w-aluminium nitride, Y_Al, charge +1, spin 1/2, about Cs symmetry, nucleus: N with 3 Al at 1.91 to 1.96 Å and 1 Y at 2.21 Å, with the most spin by HSE06 → ¹⁴N HFC principal value Aii (lowest in magnitude) -7.49 MHz, ¹⁴N A-tensor eigenvalue of intermediate magnitude -7.53 MHz, principal ¹⁴N hyperfine coupling constant of largest magnitude 90.0 MHz, core-polarization correction to the ¹⁴N Fermi-contact hyperfine coupling -32.5 MHz